| compound | space group | theory | effective mass of electrons [m0] |
|---|---|---|---|
| Pb3Zr2TiO9 | Cm | r²SCAN | 2.00 |
| rhombohedral I6 In2 Pr1 Tl1 | R3 | r²SCAN+rVV10 | 2.20 |
| orthorhombic Fe1 Ni1 O9 P2 Zn1 | Pnma | r²SCAN+U | 2.60 |
| Zn4MnSe5 | I-4 | r²SCAN+rVV10 | 0.19 |
| orthorhombic Au1 K1 S1 | Cmcm | r²SCAN+rVV10 | 0.46 |
| monoclinic C₁₀H₁₂Br₄CuN₂ | C2/c | r²SCAN+rVV10 | 33.00 |
| orthorhombic ordered Hg₀.₅Zn₀.₅S | Pnma | r²SCAN+rVV10 | 0.20 |
| BaY2Ge3O10 | P21/m | r²SCAN | 0.48 |
| orthorhombic barium sulfhydrate (Ba(SH)₂) | Pnma | r²SCAN | 0.97 |
| rhombohedral Hf1 Na2 O6 Te1 | R3̄ | r²SCAN | 0.54 |
| monoclinic caesium tungstate (Cs₂WO₄) | C2/m | r²SCAN | 0.52 |
| monoclinic O6 Se2 Si1 | P2₁/c | r²SCAN | 2.00 |
| Na4RuH6 | R-3c | r²SCAN | 0.73 |
| Zn2GeSiN4 | P21 | r²SCAN | 0.28 |
| tetragonal Na4 S4 V1 | I4̄2m | r²SCAN+rVV10 | 5.50 |
| triclinic Ba1 Co4 In1 O7 | P1 | r²SCAN+U | 7.80 |